Formula & Symmetry & Method & Result \\
\hline
YbFe(OH)$_2$Cl$_2$ & Cm & r2SCAN+U+rVV10 & formation energy -1.75 eV/atom \\
K$_2$MnZr$_2$Se$_6$ & C2/m & r2SCAN+rVV10 & mean electron effective mass 1.00 m_e \\
Ti6IrPt & Pm-3 & r2SCAN & computed band gap 0.00 eV \\
Mg3PuZr2N6 & C2/m & r2SCAN & hole mass (at 21° from [101]) 0.78 m_e; hole mass (along b) 1.4 m_e; hole mass (at 20° from [10−1]) 30 m_e \\